optB86b-vdW run on Ca2CuO4 [I4/mmm] finished: density of states within about 0.2 eV of the Fermi level = 0.454 states/eV per atom
HSE06 run on RhCu [R3̄m], on the lattice of PtCu (remark: doubtful: the cells may be in different spin or electronic states, so their differences needn't come from the stated change) finished: density of states within about 0.2 eV of the Fermi level = 0.517 states/eV per atom
BEEF-vdW run on Sn₄PbGeSi₂ [Cm] finished: density of states within about 0.2 eV of the Fermi level = 0.137 states/eV per atom
PBEsol run on Pt2CuGe [Cmmm] finished: density of states within about 0.2 eV of the Fermi level = 0.458 states/eV per atom, mean Fermi velocity = 5.048 10⁵ m/s, shear modulus (Hill average) = 38.56 GPa, Young's modulus (Hill average) = 108.9 GPa, Drude plasma energy (mean over directions) = 5.282 eV, resistivity times mean free path, ρλ (mean over directions) = 11.27 10⁻¹⁶ Ω m²
MS-B86bl run on MgZr₂Rh [P4mm], +1.5% uniaxial strain along [110] finished: density of states within about 0.2 eV of the Fermi level = 0.498 states/eV per atom, mean Fermi velocity = 3.941 10⁵ m/s, energy relative to the unstrained cell = 1.644 meV/atom, uniaxial stress, positive in tension = 1.905 GPa
r2SCAN run on ordered Ta₀.₅Nb₀.₅SiC₂ [P3m1] (remark: doubtful: the average over energy may be far from the value at the Fermi level itself, and can even change the other way) finished: density of states within about 0.2 eV of the Fermi level = 0.280 states/eV per atom
r2SCAN+SOC run on SrAuSi [P63/mmc] finished: density of states within about 0.2 eV of the Fermi level = 0.670 states/eV per atom
optB88-vdW run on SrGaN [P4/nmm] finished: density of states within about 0.2 eV of the Fermi level = 0.165 states/eV per atom, shear modulus (Hill average) = 39.68 GPa, Young's modulus (Hill average) = 97.71 GPa, elastic constant C11 = 107.3 GPa, elastic constant C12 = 26.07 GPa, elastic constant C13 = 27.35 GPa
TASK run on PbGe [Imm2] finished: density of states within about 0.2 eV of the Fermi level = 0.118 states/eV per atom
AM05 run on Li₃Tl [Fm3̄m], at 3 GPa finished: density of states within about 0.2 eV of the Fermi level = 0.359 states/eV per atom, mean Fermi velocity = 9.018 10⁵ m/s
HSE06 run on Y₂SbO₂ [I4/mmm] finished: density of states within about 0.2 eV of the Fermi level = 0.108 states/eV per atom
r2SCAN run on rutile IrO₂, -1% uniaxial strain along [100] finished: density of states within about 0.2 eV of the Fermi level = 0.478 states/eV per atom, Drude plasma energy (mean over directions) = 3.922 eV, resistivity times mean free path, ρλ (mean over directions) = 11.94 10⁻¹⁶ Ω m², energy relative to the unstrained cell = 0.331 meV/atom, uniaxial stress, positive in tension = -1.014 GPa
r2SCAN+SOC run on V₂Al [Fmmm] finished: density of states within about 0.2 eV of the Fermi level = 0.781 states/eV per atom, mean Fermi velocity = 3.310 10⁵ m/s
AM05 run on PtCdAgZn [P4mm] finished: density of states within about 0.2 eV of the Fermi level = 0.310 states/eV per atom
HSE06 run on fluorite-type PtAl₂ [Fm3̄m], -2.4% uniaxial strain along [111] finished: density of states within about 0.2 eV of the Fermi level = 0.334 states/eV per atom, mean Fermi velocity = 11.64 10⁵ m/s, energy relative to the unstrained cell = 5.888 meV/atom, uniaxial stress, positive in tension = -4.002 GPa
LDA run on Ta6PdSb [Pm-3] finished: density of states within about 0.2 eV of the Fermi level = 1.460 states/eV per atom